Relaxed structures from a DFT study of C on B's site next to Mg on B's site in BN (F-43m)

They can include metastable forms, forms that only their symmetry keeps from distorting, and reference structures, such as a clean host or a free molecule. Many lattices were held, and may come from another functional. Learned potentials proposed many of the starting structures, and made any amorphous part.

A supercell with the defect (46 B, 1 C, 1 Mg and 48 N atoms), relaxed in r2SCAN:
96
Lattice="7.2196 -3.6098 3.6098 7.2196 -1.8049 -5.4147 0 9.0245 -1.8049" pbc="T T T"
N 6.32 6.32 -6.319
B 7.224 1.819 -5.439
B 9.018 3.625 -5.432
B 7.22 5.418 -5.415
B 5.422 7.233 -5.431
N 8.089 -0.862 -4.492
N 6.303 0.872 -4.526
N 9.922 0.9 -4.52
N 8.115 2.738 -4.55
N 11.728 2.701 -4.511
N 6.314 4.52 -4.516
N 9.924 4.51 -4.515
N 4.556 6.364 -4.514
B 8.991 1.825 -3.663
B 9.066 -1.826 -3.607
C 7.188 0.048 -3.646
B 10.857 -0.036 -3.634
B 5.385 1.825 -3.604
B 12.629 1.796 -3.611
B 3.632 3.649 -3.581
B 7.207 3.626 -3.619
B 10.815 3.598 -3.614
B 14.422 3.601 -3.613
B 5.412 5.418 -3.601
B 9.023 5.413 -3.606
B 3.619 7.233 -3.609
N 7.948 0.999 -2.894
N 10.073 -1.041 -2.847
N 8.127 -2.706 -2.703
N 11.754 -2.743 -2.701
N 6.349 -0.85 -2.748
N 13.533 -0.908 -2.709
N 4.503 0.909 -2.709
N 11.737 0.9 -2.707
N 2.702 2.711 -2.704
N 6.284 2.736 -2.712
N 9.91 2.695 -2.71
N 4.534 4.519 -2.673
N 8.117 4.51 -2.708
N 11.724 4.505 -2.711
N 6.293 6.296 -2.709
N 2.712 6.351 -2.682
B 12.618 -3.642 -1.824
B 7.223 -1.829 -1.763
B 10.847 -1.831 -1.834
B 5.413 0.026 -1.808
Mg 9.034 0.015 -1.79
B 12.631 0.002 -1.807
B 3.597 1.815 -1.803
B 7.175 1.826 -1.842
B 10.859 1.832 -1.772
B 1.804 3.615 -1.813
B 5.407 3.625 -1.793
B 9.018 3.604 -1.809
B 3.611 5.423 -1.798
B 7.215 5.404 -1.794
B 1.81 7.223 -1.803
N 9.921 -2.712 -0.903
N 4.527 -0.895 -0.914
N 11.734 -0.902 -0.908
N 2.699 0.901 -0.894
N 6.324 0.902 -0.918
N 0.898 2.708 -0.905
N 4.51 2.708 -0.902
N 8.126 2.696 -0.919
N 2.706 4.516 -0.905
N 6.32 4.504 -0.89
N 9.926 4.509 -0.901
N 0.901 6.325 -0.909
N 4.512 6.313 -0.897
N 7.983 -1.047 -0.755
N 10.087 1.058 -0.755
B 10.815 -3.609 -0.003
B 5.409 -1.81 0.006
B 8.989 -1.831 0.029
B 3.618 0.002 -0.007
B 7.199 -0.038 0.026
B 1.804 1.824 -0.005
B 5.425 1.801 -0.013
B 9.066 1.83 0.022
B 3.606 3.609 -0.003
B 7.22 3.602 0.001
B 5.411 5.404 0.002
B 3.61 7.211 -0.001
N 8.119 -2.744 0.939
N 2.705 -0.917 0.878
N 6.29 -0.912 0.934
N 4.547 0.9 0.87
N 8.127 0.9 0.902
N 6.321 2.703 0.899
N 8.124 4.509 0.916
B 9.017 -3.623 1.819
B 7.211 -1.819 1.812
B 5.41 -0.014 1.807
B 7.222 1.803 1.798
N 6.316 -2.726 2.712

A supercell with the defect (46 B, 1 C, 1 Mg and 48 N atoms), relaxed in HSE06:
96
Lattice="7.2196 -3.6098 3.6098 7.2196 -1.8049 -5.4147 0 9.0245 -1.8049" pbc="T T T"
N 6.319 6.32 -6.319
B 7.223 1.818 -5.438
B 9.019 3.625 -5.432
B 7.22 5.418 -5.415
B 5.423 7.234 -5.431
N 8.086 -0.859 -4.489
N 6.305 0.869 -4.525
N 9.922 0.9 -4.52
N 8.115 2.738 -4.55
N 11.728 2.701 -4.512
N 6.314 4.52 -4.516
N 9.923 4.51 -4.516
N 4.557 6.365 -4.514
B 8.99 1.825 -3.664
B 9.064 -1.826 -3.609
C 7.186 0.046 -3.648
B 10.858 -0.035 -3.636
B 5.387 1.823 -3.604
B 12.63 1.797 -3.611
B 3.634 3.647 -3.58
B 7.207 3.625 -3.619
B 10.815 3.598 -3.614
B 14.423 3.602 -3.613
B 5.412 5.417 -3.602
B 9.023 5.413 -3.607
B 3.619 7.233 -3.609
N 7.946 1 -2.897
N 10.074 -1.042 -2.849
N 6.352 -0.848 -2.751
N 8.127 -2.706 -2.704
N 11.754 -2.743 -2.701
N 13.532 -0.908 -2.708
N 4.503 0.908 -2.709
N 11.737 0.9 -2.707
N 2.702 2.711 -2.704
N 6.284 2.737 -2.712
N 9.91 2.695 -2.71
N 4.534 4.519 -2.672
N 8.117 4.511 -2.708
N 11.724 4.505 -2.712
N 6.292 6.296 -2.709
N 2.712 6.351 -2.682
B 12.619 -3.642 -1.824
B 7.22 -1.83 -1.765
B 10.848 -1.832 -1.833
B 5.414 0.026 -1.809
Mg 9.035 0.015 -1.789
B 12.631 0.002 -1.807
B 3.597 1.814 -1.803
B 7.175 1.827 -1.843
B 10.861 1.834 -1.773
B 1.804 3.614 -1.812
B 5.408 3.625 -1.793
B 9.019 3.604 -1.809
B 3.61 5.423 -1.798
B 7.215 5.404 -1.795
B 1.809 7.223 -1.803
N 9.921 -2.711 -0.903
N 4.528 -0.895 -0.914
N 11.734 -0.903 -0.908
N 2.699 0.901 -0.893
N 6.324 0.902 -0.918
N 0.898 2.708 -0.905
N 4.51 2.708 -0.902
N 8.126 2.696 -0.919
N 2.706 4.516 -0.905
N 6.32 4.505 -0.89
N 9.926 4.509 -0.901
N 0.9 6.325 -0.909
N 4.512 6.313 -0.897
N 7.981 -1.049 -0.754
N 10.089 1.061 -0.753
B 10.816 -3.609 -0.003
B 5.409 -1.81 0.006
B 8.99 -1.833 0.031
B 3.618 0.002 -0.007
B 7.197 -0.037 0.027
B 1.804 1.824 -0.005
B 5.426 1.801 -0.013
B 9.065 1.831 0.024
B 3.606 3.609 -0.003
B 7.22 3.602 0.001
B 5.411 5.404 0.001
B 3.61 7.212 -0.001
N 8.119 -2.745 0.94
N 2.705 -0.917 0.878
N 6.29 -0.912 0.934
N 4.547 0.9 0.869
N 8.126 0.9 0.902
N 6.321 2.703 0.899
N 8.124 4.509 0.917
B 9.017 -3.624 1.819
B 7.211 -1.819 1.812
B 5.409 -0.013 1.808
B 7.222 1.803 1.799
N 6.315 -2.726 2.712

A supercell with the defect (46 B, 1 C, 1 Mg and 48 N atoms), relaxed in PBEsol:
96
Lattice="7.2196 -3.6098 3.6098 7.2196 -1.8049 -5.4147 0 9.0245 -1.8049" pbc="T T T"
N 6.319 6.32 -6.319
B 7.222 1.818 -5.437
B 9.019 3.625 -5.433
B 7.219 5.418 -5.415
B 5.424 7.234 -5.431
N 8.088 -0.861 -4.491
N 6.303 0.87 -4.526
N 9.923 0.9 -4.52
N 8.115 2.738 -4.55
N 11.728 2.701 -4.512
N 6.313 4.52 -4.516
N 9.923 4.511 -4.515
N 4.557 6.365 -4.514
B 8.992 1.826 -3.663
B 9.062 -1.825 -3.61
C 7.188 0.047 -3.647
B 10.858 -0.032 -3.636
B 5.388 1.823 -3.604
B 12.63 1.797 -3.611
B 3.633 3.645 -3.58
B 7.207 3.625 -3.619
B 10.815 3.599 -3.614
B 14.424 3.601 -3.613
B 5.41 5.416 -3.602
B 9.022 5.414 -3.607
B 3.619 7.232 -3.609
N 7.946 1.001 -2.897
N 10.075 -1.043 -2.85
N 8.126 -2.706 -2.704
N 11.754 -2.743 -2.701
N 13.532 -0.908 -2.708
N 6.351 -0.85 -2.75
N 4.503 0.908 -2.709
N 11.737 0.901 -2.708
N 6.284 2.737 -2.712
N 9.91 2.695 -2.71
N 4.534 4.518 -2.672
N 8.117 4.511 -2.708
N 11.723 4.505 -2.711
N 6.292 6.296 -2.709
N 2.712 6.351 -2.681
B 12.619 -3.642 -1.824
B 7.219 -1.829 -1.767
B 10.847 -1.832 -1.831
B 5.414 0.025 -1.808
Mg 9.035 0.016 -1.788
B 12.63 0.002 -1.807
B 3.597 1.814 -1.803
B 7.176 1.827 -1.842
B 10.861 1.834 -1.775
B 1.804 3.614 -1.812
B 5.408 3.625 -1.792
B 9.019 3.605 -1.809
B 3.61 5.423 -1.799
B 7.214 5.405 -1.795
B 1.809 7.222 -1.803
N 9.92 -2.711 -0.903
N 4.528 -0.896 -0.914
N 11.734 -0.903 -0.908
N 2.7 0.9 -0.893
N 6.325 0.902 -0.918
N 0.898 2.708 -0.905
N 4.511 2.707 -0.902
N 8.126 2.696 -0.919
N 2.706 4.516 -0.905
N 6.321 4.505 -0.89
N 9.926 4.509 -0.901
N 0.9 6.325 -0.909
N 4.512 6.313 -0.897
N 7.98 -1.05 -0.752
N 10.091 1.062 -0.751
B 10.816 -3.609 -0.003
B 5.409 -1.81 0.006
B 8.991 -1.833 0.031
B 3.619 0.001 -0.007
B 7.197 -0.035 0.027
B 1.804 1.823 -0.005
B 5.426 1.802 -0.014
B 9.063 1.831 0.023
B 3.606 3.609 -0.003
B 7.221 3.602 0.001
B 5.411 5.405 0.001
B 3.609 7.212 -0.002
N 8.12 -2.745 0.94
N 2.705 -0.917 0.877
N 6.289 -0.911 0.935
N 9.922 -0.9 0.905
N 4.547 0.9 0.869
N 8.126 0.9 0.902
N 6.321 2.703 0.899
N 8.124 4.508 0.917
B 9.018 -3.625 1.82
B 7.211 -1.818 1.811
B 5.408 -0.012 1.809
B 7.221 1.803 1.799
N 6.316 -2.726 2.712

A supercell with the defect (46 B, 1 C, 1 Mg and 48 N atoms), relaxed in RPBE:
96
Lattice="7.2196 -3.6098 3.6098 7.2196 -1.8049 -5.4147 0 9.0245 -1.8049" pbc="T T T"
N 6.319 6.32 -6.319
B 7.223 1.818 -5.438
B 9.019 3.625 -5.433
B 7.219 5.418 -5.415
B 5.424 7.234 -5.431
N 8.09 -0.863 -4.492
N 6.302 0.873 -4.528
N 9.923 0.9 -4.519
N 8.115 2.739 -4.55
N 11.728 2.701 -4.512
N 6.313 4.52 -4.516
N 9.923 4.511 -4.515
N 4.557 6.365 -4.514
B 8.992 1.826 -3.663
B 9.063 -1.825 -3.61
C 7.188 0.048 -3.646
B 10.857 -0.033 -3.636
B 5.387 1.823 -3.605
B 12.63 1.797 -3.611
B 3.633 3.646 -3.58
B 7.207 3.625 -3.619
B 10.815 3.599 -3.614
B 14.424 3.601 -3.613
B 5.41 5.416 -3.602
B 9.023 5.414 -3.607
B 3.619 7.232 -3.609
N 7.948 1.003 -2.895
N 10.074 -1.042 -2.849
N 8.126 -2.705 -2.704
N 11.754 -2.743 -2.702
N 6.35 -0.852 -2.747
N 13.532 -0.908 -2.709
N 4.503 0.908 -2.709
N 11.736 0.901 -2.708
N 6.284 2.737 -2.712
N 9.91 2.694 -2.71
N 4.534 4.518 -2.672
N 8.117 4.511 -2.708
N 11.723 4.505 -2.711
N 6.292 6.295 -2.709
N 2.712 6.351 -2.681
B 12.618 -3.642 -1.824
B 7.22 -1.829 -1.766
B 10.847 -1.831 -1.832
B 5.414 0.025 -1.808
Mg 9.035 0.016 -1.788
B 12.63 0.003 -1.807
B 3.598 1.814 -1.803
B 7.176 1.827 -1.841
B 10.86 1.834 -1.774
B 1.804 3.614 -1.812
B 5.408 3.625 -1.792
B 9.019 3.604 -1.809
B 3.61 5.423 -1.798
B 7.214 5.405 -1.795
B 1.809 7.222 -1.803
N 9.92 -2.71 -0.903
N 4.528 -0.896 -0.913
N 11.733 -0.902 -0.908
N 2.7 0.9 -0.894
N 6.325 0.902 -0.918
N 0.898 2.708 -0.905
N 4.51 2.707 -0.902
N 8.126 2.696 -0.919
N 2.706 4.516 -0.905
N 6.321 4.504 -0.89
N 9.926 4.509 -0.901
N 0.9 6.325 -0.909
N 4.512 6.313 -0.897
N 7.981 -1.049 -0.753
N 10.09 1.061 -0.752
B 10.816 -3.609 -0.003
B 5.409 -1.81 0.006
B 8.99 -1.833 0.03
B 3.619 0.001 -0.007
B 7.198 -0.036 0.027
B 1.804 1.823 -0.005
B 5.426 1.802 -0.014
B 9.064 1.831 0.023
B 3.606 3.609 -0.003
B 7.221 3.602 0.001
B 5.411 5.405 0.001
B 3.609 7.212 -0.002
N 8.12 -2.745 0.94
N 2.705 -0.917 0.877
N 6.29 -0.912 0.935
N 9.921 -0.9 0.905
N 4.547 0.9 0.869
N 8.126 0.9 0.901
N 6.321 2.703 0.899
N 8.124 4.508 0.917
B 9.018 -3.624 1.819
B 7.211 -1.818 1.811
B 5.408 -0.012 1.808
B 7.222 1.803 1.799
N 6.316 -2.726 2.712
